Simulation summary

According to PBEsol, neutral antisite sodium on the silver sublattice in Na2AgPO4 (I-42m) (relative to the pure elements, supercell of 32 atoms) has a formation energy of -2.99 eV.
At the r²SCAN level, Y2PdAuAl4 (Amm2) shows a near-Fermi-level density of states (DOS, window half-width ≈ 0.4 eV) of 0.264 states/eV per atom.
According to vdW-DF3-opt2, a (001) slab of Y2Te3 (yttrium sesquitelluride) (Fddd) (slab thickness = 6.4 Å) has a valence band maximum below the vacuum level of 4.97 eV.
According to SevenNet-l3i5 (machine-learned potential), MgLa2Y (I-4m2) (remark: without LO-TO splitting) has a top zone-centre optical mode of 109 cm⁻¹.
According to PBEsol, Pb3Cd2S5 (C2/m) has a lattice constant a of 6.997 Å, a unit-cell parameter b of 4.031 Å and a lattice parameter c of 16.60 Å.
At the r²SCAN level, a (010) slab of CdZn3S2Se2 (Cm) (slab thickness = 5.9 Å) shows an E_vac − E_CBM of 3.62 eV.
According to r²SCAN, CeZn2Al2 (I4/mmm) has a total magnetic moment per atom of 0.20 Bohr magnetons per atom.
According to LDA, the (11-20) surface of AgSn2Sb (R-3m) (8.4 Å film) has a calculated band gap of 0.00 eV.
According to r²SCAN, a (100) slab of HfZrAs2S2 (Imm2) (slab thickness = 7.1 Å) has a γ_surf of 1.36 J/m^2.
At the r2SCAN+SOC level, a (110) slab of V8Ir (I4/mmm) (slab thickness = 18.8 Å) shows a near-Fermi-level density of states (DOS, window half-width ≈ 0.2 eV) of 1.065 states/eV per atom.
According to mBEEF, a (11-20) slab of Ge2Te3 (R-3m) (slab thickness = 4.1 Å) (remark: doubtful: it includes the strain energy of another functional's geometry) has a γ_surf of 0.18 J/m^2.
At the optPBE-vdW level, an ultrathin sheet of Hf2Ti2Se5Te3 (Pm) (2-layer) shows an electron work function of 5.19 eV.
According to r2SCAN+rVV10, a neutral missing rhodium atom in CrIr2Rh (I-4m2) (relative to the pure elements, supercell of 32 atoms) (remark: doubtful: it includes the strain energy of another functional's geometry) has a formation energy of 2.73 eV.
According to r2SCAN+rVV10, zinc-blende beryllium telluride has a calculated width of the largest electronic gap close to E_F of 2.308 eV and a calculated HOMO-LUMO gap of 2.308 eV. In experiments on BeTe (F-43m), the band gap is 2.8 eV (indirect).
According to HSE06, a neutral Zn vacancy in Mg4Zn3O7 (R3) (28-atom cell, from the pure elements) (remark: doubtful: it includes the strain energy of another functional's geometry) has a formation energy of 6.21 eV.
According to optB88-vdW, a (11-20) slab of LuTlPo2 (R-3m) (slab thickness = 13.2 Å) has a calculated smallest valence-to-conduction band gap at the same k-point of 1.096 eV.
At the PBEsol level, Bi substituting for Ge in BaSrGeSe4 (P21/m) (1 in 4) shows a calculated width of the largest electronic gap close to E_F of 1.074 eV and a calculated HOMO-LUMO gap of 0.000 eV.
According to r2SCAN+SOC, the (100) surface of Pd8GaTe2 (P-1) (8.1 Å film) has a calculated band gap of 0.00 eV.
At the PBEsol level, a (110) slab of Al2SbBi (I-42d) (slab thickness = 4.4 Å) shows an E_vac − E_CBM of 3.69 eV.
According to HLE17, Ca2SOCl2 (C2) has a calculated band gap of 2.78 eV.
At the PBEsol level, a (110) slab of MoFe4 (I4/m) (slab thickness = 13.5 Å) shows an average nearest-neighbor distance of 2.439 Å, a film thickness (nucleus to nucleus) of 12.52 Å and a separation of the closest pair of atoms of 2.397 Å.
According to r²SCAN, MgLa2Zn3 (P4/mmm) (remark: doubtful) has a Voigt–Reuss–Hill shear modulus of 18.56 GPa, a Young's modulus (Voigt–Reuss–Hill average) of 49.14 GPa, an elastic tensor component C33 of 80.93 GPa and a Poisson's ratio from the Hill-averaged bulk and shear moduli of 0.324.
According to r²SCAN, Ni substituting for Co (site 2 of 4) in TaNbW2Co8 (P3m1) (1 in 24) (remark: doubtful: the cells may be in different spin or electronic states, so their differences needn't come from the stated change) has an energy of substitution of -0.14 eV.
According to LDA, a sheet of LiZnCl3 (Cmc21) (3 layers) has a valence band maximum below the vacuum level of 7.91 eV.